BEEF-vdW run on MgCd2HgTe4 (space group P3m1), P3m1 order with 30% unlike pairs finished: energy relative to the P3m1 order with 20% unlike pairs = -0.501 meV/atom